Simulation summary

r2SCAN+rVV10 predicts that the reaction [C6H5N]H* + Hf(NMe2)4 → [C6H5N]Hf(NMe2)3* + HNMe2 (Hf(NMe2)4 = tetrakis(dimethylamido)hafnium) at a full inhibitor layer of aniline (bound by aniline + OH* → C6H6N* + H2O; 4.9 per nm²) on (0001) facet of wurtzite-type ZnO bearing 5.6 bridging hydroxyl (OH) groups per square nanometer (1.44 nm² cell) (remark: not checked against measurements; from a constrained structure, not a true saddle; the polar slab has an unscreened field) has a transition-state energy (relative to the separated reactants) of 6.75 eV and an activation barrier (from the adsorbed state) of 7.44 eV. transition-state theory on rev-vdW-DF2//r2SCAN+rVV10 predicts that the reaction MoF6 → MoF5* + F* on aminated m-HfO₂(001) with 3.8 bridging NH₂/nm² and 3.8 bridging OH/nm² (1.06 nm² cell, gas at 10 Pa) (remark: this method missed its lab check on sticking probabilities; other bonds change too; the slab has a lower form) has a log10 of the reverse rate constant in s⁻¹ (250 °C) of 2.2. r2SCAN+rVV10 predicts that the reaction Si-H* + MoO2Cl2 → Si-(MoO2Cl2·H)* on (2×1)-reconstructed Si₀.₅Ge₀.₅(100) with each dimer atom capped by one H (1.22 nm² cell) (remark: one random arrangement of the alloy) has a length of the new H-Mo bond in the product of 1.69 Å and a length of the new O-Si bond in the product of 1.66 Å. RPBE//r2SCAN+rVV10 predicts that the reaction Ir(MeCp)(chd) → Ir(chd)* + MeCp* (Ir(MeCp)(chd) = (1,3-cyclohexadiene)(methylcyclopentadienyl)iridium) on pristine Cu(111) (0.88 nm² cell) (remark: r2SCAN+rVV10 missed its lab check on barriers) has an activation barrier (from the adsorbed state) of 1.61 eV and a transition-state energy (relative to the separated reactants) of 2.10 eV. transition-state theory on HSE06-D3(BJ)//r2SCAN+rVV10 predicts that the reaction [C2H3O2]* + MoCl5 → Cl* + [C2H3O2]MoCl4 at a full inhibitor layer of acetic acid (bound by AcOH + OH* → C2H3O2* + H2O; 3.4 per nm²) on amorphous WO₃ with 4.1 × 10¹⁴ OH/cm² (model of W native oxide) (1.46 nm² cell, gas at 10 Pa) (remark: not checked against measurements; from a constrained structure, not a true saddle; one patch of a glass that a learned potential made; with estimated vibrations) has a log10 of the net rate per site in s⁻¹, ignoring competing reactions (250 °C) of -9.2, a log10 of the net rate per site in s⁻¹, ignoring competing reactions (400 °C) of -7.4 and a log10 of the net rate per site in s⁻¹, ignoring competing reactions (550 °C) of -6.3. r2SCAN+rVV10 predicts that the reaction C3H9Si* + H2 → C3H10Si + H* at a full inhibitor layer of (diethylamino)trimethylsilane (bound by SiMe3(NEt2) → C4H10N* + SiC3H9*; 1.3 per nm²) on bare Mo(110) (1.54 nm² cell) (remark: this method missed its lab check on layers' densities and losses) has a reaction energy (from the separated reactants to the separated products) of 0.58 eV. optB88-vdW//r2SCAN+rVV10 predicts that the reaction [C5H14NSi]* + Si(OH)(OtBu)3 → OH* + [C5H14NSi]Si(OtBu)3* (Si(OH)(OtBu)3 = tris(tert-butoxy)(hydroxy)silane) at a full inhibitor layer of (dimethylamino)trimethylsilane (bound by SiMe3(NMe2) → SiC5H14N* + ½ H2; 2.0 per nm²) on pristine W(110) (1.48 nm² cell) (remark: not checked against measurements; from a constrained structure, not a true saddle) has a transition-state energy (relative to the separated reactants) of 3.45 eV and an activation barrier (from the adsorbed state) of 4.57 eV. optB88-vdW//r2SCAN+rVV10 gives the reaction MoCl5 → MoCl4* + Cl* on bare TaN(100) (cubic, distorted) (1.54 nm² cell) (remark: not checked against measurements; a structure isn't fully relaxed; its electronic state is in doubt; the ideal slab's distortion is peculiar to this cell) a reaction energy (from the separated reactants to the adsorbed products) of -7.77 eV. transition-state theory on optB88-vdW//r2SCAN+rVV10 gives the reaction Mo(cht)(CO)3 → Mo(cht)(CO)2* + CO (Mo(cht)(CO)3 = tricarbonyl(cycloheptatriene)molybdenum) on hydroxylated monoclinic ZrO2(-111), with 4.5 bridging OH per nm² (1.33 nm² cell, gas at 10 Pa) (remark: r2SCAN+rVV10 missed its lab check on sticking probabilities; a lower, reacted state exists; the saddle may be that of another motion; with estimated vibrations) a log10 of the reverse rate constant in s⁻¹ (250 °C) of 2.3 and a log10 of the reaction probability per collision (250 °C) of -14.1. r2SCAN+rVV10 gives the reaction N-H* + HfCl4 → N-HfCl3* + HCl at a full inhibitor layer of (3-aminopropyl)triethoxysilane (bound by APTES → SiC9H22NO3* + H*; 1.7 per nm²), less one molecule per cell, on a-Si₃N₄ slab terminated by NH₂ (4.3 nm⁻²) and NH (4.3 nm⁻²) (1.16 nm² cell) (remark: not checked against measurements; its edge-sharing tetrahedra may be unusually reactive; one patch of a glass that a learned potential made; the slab has a lower form) a reaction energy (from the separated reactants to the adsorbed products) of -1.64 eV. transition-state theory on optB88-vdW//r2SCAN+rVV10 predicts that the reaction Ru(acac)2(CO)2 → Ru(acac)2(CO)* + CO* (Ru(acac)2(CO)2 = bis(acetylacetonato)dicarbonylruthenium) at a full inhibitor layer of butanethiol (bound by BuSH → C4H9S* + ½ H2; 5.7 per nm²) on pristine Ru(0001) (1.57 nm² cell, gas at 10 Pa) (remark: not checked against measurements; a surface atom is drawn up, over an unknown barrier; from a constrained structure, not a true saddle; with estimated vibrations) has a Arrhenius activation energy of the reaction from the adsorbed state (250 °C) of 5.47 eV, a log10 of the rate constant of the reaction from the adsorbed state in s⁻¹ (250 °C) of -41.3 and a log10 of the reaction probability per collision (250 °C) of -53.2. rev-vdW-DF2//r2SCAN+rVV10 gives the reaction Mo(CO)6 → Mo(CO)5* + CO* at a full inhibitor layer of hexafluoroacetylacetone (enol) (bound by Hhfac → C5HO2F6* + ½ H2; 2.8 per nm²) on clean TiN(100) (1.78 nm² cell) (remark: not checked against measurements; from a constrained structure, not a true saddle) a transition-state energy (relative to the separated reactants) of 4.95 eV and a shift of the transition-state energy by the inhibitor (inhibited less uninhibited surface, each at its best site) of 5.52 eV.